Q: What does DFT-r2SCAN give for a 2D slab of 2H-tungsten ditelluride (4 layers)?
A: The ionisation energy is 4.72 eV.

Q: What does DFT-r2SCAN give for the (110) surface of CsRbFCl [P4mm] (6.3 Å film)?
A: The ionisation energy is 6.10 eV.

Q: What does DFT (LDA) give for the c-boron nitride (110) surface (7.7 Å film)?
A: The ionisation energy is 6.96 eV.

Task: estimate the vdW-DF-cx result for a 2D slab of ordered Zr0.5Ti0.5Se0.5S2.5 [Pm] (1 layer) (remark: doubtful).
Answer: ionisation energy 5.79 eV